[r2SCAN with HSE06 band edges] Y4GeO8 in Pnma, No. 62, yttrium vacancy, Wyck. 4c, x/a = 0.22, y/b = 0.25, z/c = 0.03: full width at half maximum of the emission band at room temperature for electron capture at charge -2 = 0.68 eV
[r2SCAN+rVV10 with HSE06 band edges] BaIn2Se4 in Fddd, No. 70, potassium atom occupying a barium lattice site, site multiplicity 8, Wyckoff letter b, coordinates 0.12, 0.12, 0.62 (remark: further charges may be stable): full width at half maximum of the emission band at room temperature for electron capture at charge 0 = 0.39 eV
[r2SCAN+rVV10 with HSE06 band edges] KLaS2 (potassium lanthanum sulfide) in R-3m, No. 166, terbium atom occupying a lanthanum lattice site: full width at half maximum of the emission band at room temperature for electron capture at charge +1 = 0.46 eV
[r2SCAN with HSE06 band edges] Y3GaS6 in Cmc2_1, No. 36, vanadium atom occupying a gallium lattice site: full width at half maximum of the emission band at room temperature for electron capture at charge +1 = 0.41 eV
[r2SCAN with HSE06 band edges] YP5O14 in C2/c, N on O's site, site 8f at 0.24 0.24 0.64 (remark: further charges may be stable): full width at half maximum of the emission band at room temperature for electron capture at charge 0 = 0.82 eV
[r2SCAN+rVV10 with HSE06 band edges] MgGa2Se2S2 in R-3m, N on Se's site: full width at half maximum of the emission band at room temperature for electron capture at charge 0 = 0.43 eV
[r2SCAN+rVV10 with HSE06 band edges] Cu2InAlTe4 in I-42m, Sn on In's site: emission bandwidth at room temperature for hole capture by a center of charge 0 = 0.21 eV
[r2SCAN with HSE06 band edges] gamma-Ba4Ta2O9 in P6_3/m, No. 176, titanium atom occupying a tantalum lattice site: full width at half maximum of the emission band at room temperature for electron capture at charge 0 = 0.68 eV